| Formula | System | Method | Remark | Result |
|---|---|---|---|---|
| an isolated pair of neutral H and Os atoms | lowest electronic state found, spin-unrestricted | scalar-relativistic r2SCAN | - | net number of unpaired spins (0.7 Å apart) 3; net number of unpaired spins (0.8 Å apart) 3; net number of unpaired spins (0.9 Å apart) 3; net number of unpaired spins (1 Å apart) 3; net number of unpaired spins (1.1 Å apart) 3; net number of unpaired spins (1.2 Å apart) 3 |
| Rb–I pair (neutral atoms, isolated) | lowest unrestricted SCF solution located | scalar-relativistic ωB97M-V | unlike r2SCAN's | net number of unpaired spins (0.5 Å apart) 4; net number of unpaired spins (1.4 Å apart) 0.00 |
| V–In pair (neutral atoms, isolated) | lowest unrestricted SCF solution located | scalar-relativistic ωB97M-V | unlike r2SCAN's | net number of unpaired spins (0.4 Å apart) 0.00; net number of unpaired spins (0.45 Å apart) 0.00; net number of unpaired spins (1.1 Å apart) 2; net number of unpaired spins (1.2 Å apart) 2; net number of unpaired spins (1.3 Å apart) 2; net number of unpaired spins (1.4 Å apart) 2 |
| Mn–In pair (neutral atoms, isolated) | lowest unrestricted SCF solution located | scalar-relativistic CCSD(T) | unlike r2SCAN's | net number of unpaired spins (0.3 Å apart) 0.00; net number of unpaired spins (1.2 Å apart) 0.00; net number of unpaired spins (1.3 Å apart) 0.00 |
| Zn–Br pair (neutral atoms, isolated) | lowest unrestricted SCF solution located | scalar-relativistic Hartree-Fock | unlike r2SCAN's | net number of unpaired spins (0.25 Å apart) 3 |
| Be–Sc pair (neutral atoms, isolated) | lowest unrestricted SCF solution located | scalar-relativistic r2SCAN | - | net number of unpaired spins (0.3 Å apart) 1; net number of unpaired spins (0.35 Å apart) 1; net number of unpaired spins (0.4 Å apart) 1; net number of unpaired spins (0.45 Å apart) 1; net number of unpaired spins (0.5 Å apart) 1; net number of unpaired spins (0.6 Å apart) 1 |
| an isolated pair of neutral Cr and Xe atoms | lowest electronic state found, spin-unrestricted | scalar-relativistic r2SCAN | - | net number of unpaired spins (1.3 Å apart) 4; net number of unpaired spins (1.4 Å apart) 4; net number of unpaired spins (1.5 Å apart) 4; net number of unpaired spins (1.6 Å apart) 4; net number of unpaired spins (1.8 Å apart) 4; net number of unpaired spins (2 Å apart) 6 |
| Zn–Os pair (neutral atoms, isolated) | lowest unrestricted SCF solution located | scalar-relativistic Hartree-Fock | unlike r2SCAN's | net number of unpaired spins (1.5 Å apart) 4; net number of unpaired spins (1.6 Å apart) 4 |
| Br–Rb pair (neutral atoms, isolated) | lowest unrestricted SCF solution located | scalar-relativistic CCSD(T) | unlike r2SCAN's | net number of unpaired spins (1.2 Å apart) 0.00 |
| S–Mo pair (neutral atoms, isolated) | lowest unrestricted SCF solution located | scalar-relativistic ωB97M-V | unlike r2SCAN's | net number of unpaired spins (1.4 Å apart) 2; net number of unpaired spins (1.5 Å apart) 2; net number of unpaired spins (1.6 Å apart) 2; net number of unpaired spins (1.8 Å apart) 2 |
| an isolated pair of neutral Ga and Au atoms | lowest electronic state found, spin-unrestricted | scalar-relativistic CCSD(T) | unlike r2SCAN's | net number of unpaired spins (1.2 Å apart) 0.00 |
| C–Ni pair (neutral atoms, isolated) | lowest unrestricted SCF solution located | scalar-relativistic MP2 | unlike r2SCAN's | net number of unpaired spins (0.5 Å apart) 4; net number of unpaired spins (1 Å apart) 0.00; net number of unpaired spins (1.1 Å apart) 0.00 |
| Cr–Br pair (neutral atoms, isolated) | lowest unrestricted SCF solution located | scalar-relativistic r2SCAN | - | net number of unpaired spins (1.2 Å apart) 5; net number of unpaired spins (1.3 Å apart) 5; net number of unpaired spins (1.4 Å apart) 5; net number of unpaired spins (1.5 Å apart) 5; net number of unpaired spins (1.6 Å apart) 5; net number of unpaired spins (1.8 Å apart) 5 |
| an isolated pair of neutral P and Pb atoms | lowest electronic state found, spin-unrestricted | scalar-relativistic r2SCAN | - | net number of unpaired spins (1.3 Å apart) 1; net number of unpaired spins (1.4 Å apart) 1; net number of unpaired spins (1.5 Å apart) 1; net number of unpaired spins (1.6 Å apart) 1; net number of unpaired spins (1.8 Å apart) 1; net number of unpaired spins (2 Å apart) 1 |
| Ag–La pair (neutral atoms, isolated) | lowest unrestricted SCF solution located | scalar-relativistic ωB97M-V | unlike r2SCAN's | net number of unpaired spins (0.6 Å apart) 4 |
| Au–Bi pair (neutral atoms, isolated) | lowest unrestricted SCF solution located | scalar-relativistic r2SCAN | spin-contaminated, so the true ground state's may differ | net number of unpaired spins (0.6 Å apart) 2 |
| an isolated pair of neutral Ba and Re atoms | lowest electronic state found, spin-unrestricted | scalar-relativistic MP2 | unlike r2SCAN's | net number of unpaired spins (2 Å apart) 1 |
| an isolated pair of neutral Ne and Ba atoms | lowest electronic state found, spin-unrestricted | scalar-relativistic r2SCAN | - | net number of unpaired spins (2 Å apart) 0.00; net number of unpaired spins (2.2 Å apart) 0.00; net number of unpaired spins (2.4 Å apart) 0.00; net number of unpaired spins (2.6 Å apart) 0.00; net number of unpaired spins (2.8 Å apart) 0.00; net number of unpaired spins (3 Å apart) 0.00 |
| K–Ge pair (neutral atoms, isolated) | lowest unrestricted SCF solution located | scalar-relativistic PBE0 | unlike r2SCAN's | net number of unpaired spins (0.3 Å apart) 1 |
| Al–S pair (neutral atoms, isolated) | lowest unrestricted SCF solution located | scalar-relativistic CCSD(T) | unlike r2SCAN's | net number of unpaired spins (0.3 Å apart) 3 |
| Cd–Sb pair (neutral atoms, isolated) | lowest unrestricted SCF solution located | scalar-relativistic PBE0 | unlike r2SCAN's | net number of unpaired spins (0.5 Å apart) 3 |
| La–W pair (neutral atoms, isolated) | lowest unrestricted SCF solution located | scalar-relativistic Hartree-Fock | unlike r2SCAN's | net number of unpaired spins (0.4 Å apart) 3; net number of unpaired spins (1.8 Å apart) 3; net number of unpaired spins (2 Å apart) 3 |
| an isolated pair of neutral Na and Ag atoms | lowest electronic state found, spin-unrestricted | scalar-relativistic r2SCAN | spin-contaminated, so the true ground state's may differ | net number of unpaired spins (1.1 Å apart) 0.00; net number of unpaired spins (1.2 Å apart) 0.00 |
| Cr–In pair (neutral atoms, isolated) | lowest unrestricted SCF solution located | scalar-relativistic r2SCAN | spin-contaminated, so the true ground state's may differ | net number of unpaired spins (2 Å apart) 5; net number of unpaired spins (2.2 Å apart) 5 |